DFT results

At the r2SCAN molecular dynamics level, the recoil ejection of Ni from the surface of bare NiAl(110) (kick along the outward normal to the Ni atom, which has 4 Ni-Ni and 6 Ni-Al bonds to the surface and lies 0.17 Å below the highest atom, 0.92 nm² cell at 0 K, one trajectory after a recoil of 6.227 eV) shows a kinetic energy of the Ni along the normal (at 129.4 fs) of 0.45 eV and a kinetic energy of the Ni along the normal (at 180.05 fs) of 0.21 eV.